With DFT (r2SCAN), we obtain for a tellurium dopant on a bromine site (next to 2 Lu) in a sheet of LuScS2Br2 (1 in every 12 substituted) (remark: doubtful) an ionization potential of 6.51 eV.

With DFT (r2SCAN), we obtain for a neutral indium-on-vanadium antisite defect in V2Ru3In in No. 123 (24-atom host supercell) a density of states within about 0.4 eV of the Fermi level of 0.775 states/eV per atom.

With r2SCAN+SOC, we obtain for the CdHg4ZnS6 (010) surface in No. 8 (12.2 Å thin film) an ionization potential of 5.97 eV.

With r2SCANh, we obtain for a rubidium dopant on a barium site (site 2 of 2) in barium titanate in No. 20 (1 in every 6 substituted) a theoretical gap between filled and empty levels of 1.662 eV, a net spin moment of the cell of 1 μB and a largest spin moment on one atom of 0.443 μB.

With mBEEF, we obtain for a film, in (110) orientation, of MgY2Sc (ca. 7 Å thick) a density of states within about 0.2 eV of the Fermi level of 1.645 states/eV per atom.

With DFT (PBEsol), we obtain for the (100) surface of CaRuP in P4/nmm (12.1 Å film) a surface energy of 1.39 J/m².

With EV93, we obtain for CsAuTe2Se in No. 15 a hole mass (harmonic mean over directions) of 0.973 m_e.

With hybrid DFT (HSE06), we obtain for the (110) surface of Ni5Cu in P4/mmm (6.9 Å film) a theoretical band gap of 0.00 eV.

Calculations on a manganese dopant on an iridium site (10-fold site) in ZrIrSn in No. 190 (1 in every 12 substituted) with vdW-DF-cx (remark: doubtful: it includes the strain energy of another functional's geometry) yield a substitution energy of 1.83 eV.

Calculations on neutral hydrogen at an interstitial site in Mg4RhCu3 in No. 123 (pure-element reservoirs, 32-atom supercell) with r2SCAN+SOC (remark: doubtful: it includes the strain energy of another functional's geometry) yield a formation energy of -0.09 eV.

With DFT (PBEsol), we obtain for Ni2H in No. 164 a density of states within about 0.4 eV of the Fermi level of 1.428 states/eV per atom, a spin polarisation near the Fermi level of -16.42 % and a largest spin moment on one atom of 0.148 μB.

Calculations on Gd6MoO12 in No. 148 with DFT (PBEsol) yield a theoretical widest gap near the Fermi level of 1.754 eV and a theoretical gap between filled and empty levels of 1.754 eV.

With DFT (r2SCAN), we obtain for FePd2Cu in P4/mmm a density of states within about 0.2 eV of the Fermi level of 0.598 states/eV per atom, a mean Fermi velocity of 4.705 10⁵ m/s, a spin polarisation near the Fermi level of -58.62 % and a largest spin moment on one atom of 3.373 μB.

Calculations on the (100) surface of SrCaTe4 in P4/nbm (3.4 Å film) with DFT (r2SCAN) yield a surface energy of 0.50 J/m².

With DFT (r2SCAN), we obtain for a phosphorus dopant on a carbon site (next to 3 V and 3 Zr) in Zr3VIn2C2 in No. 156 (1 in every 8 substituted) (remark: doubtful: the cells may be in different spin or electronic states, so their differences needn't come from the stated change) a substitution energy of -0.64 eV.

Calculations on Ru4RhNi3 in No. 44 with PET-OMat-S (machine-learned potential) yield a volume of 12.8 Å³ per atom.